First-principles data

[PBEsol] GaSiO₃ (P-31m): hole mass (harmonic mean over directions) = 0.575 m_e, shear modulus (Hill average) = 74.47 GPa, Young's modulus (Hill average) = 191.6 GPa, elastic constant C11 = 350.8 GPa, elastic constant C12 = 101.9 GPa
[PBEsol] Sn₄ZrHfBa₂O₁₄ (C2): hole mass (harmonic mean over directions) = 2.875 m_e, energy of mixing from BaZrSn2O7 and BaHfSn2O7 in the C2 structure = 0.122 meV/atom
[r2SCAN] Na₂Ba₂SeSF₂ (Imma): hole mass (harmonic mean over directions) = 1.157 m_e, energy of mixing from BaNaSeF and BaNaSF in the P4/nmm structure = 3.409 meV/atom
[r2SCAN+rVV10+SOC] Sb₆S₄Te₅ (Cm), 2D form, 1-layer: hole mass (harmonic mean over directions) = 0.459 m_e
[PBEsol] Cu₂MgSiSe₄ (I-42m): hole mass (harmonic mean over directions) = 0.314 m_e, shear modulus (Hill average) = 24.06 GPa, Young's modulus (Hill average) = 64.57 GPa, elastic constant C11 = 90.61 GPa, elastic constant C12 = 61.71 GPa
[HISS+SOC] Ga₂In₄SbP₅ (C2): hole mass (harmonic mean over directions) = 0.190 m_e
[r2SCAN+D3(BJ)] USOCl2 (R3m) (remark: doubtful): hole mass (harmonic mean over directions) = 5.096 m_e
[r2SCAN] CdMg3ZnO5 (P1) (remark: doubtful): hole mass (harmonic mean over directions) = 1.332 m_e